Calculated properties

According to HSE06 ΔSCF on r2SCAN+rVV10 geometries, a C atom (in C12H33HfN4; bonded to 2 H, N and C; one of 4 alike) of reacted Hf(NEtMe)4 (turned into C12H33HfN4 (with H from the slab, on Hf and O)) on hydroxylated m-HfO2(-111) with 2.3 terminal OH, 2.3 bridging OH and 2.3 H2O per nm² (coverage 0.76 per nm²) (remark: not checked against measurements; other products may be lower) has a core-level C 1s binding-energy shift (relative to C bonded to 2 H, N and C in gaseous Hf(NEtMe)4) of -0.34 eV.